Calculated properties

Calculations on Sm₂Mg₅Ni₂Cd (#12) with DFT (PBEsol) (remark: 4f moments left out) yield a magnetic moment per atom of 0.00 μB per atom.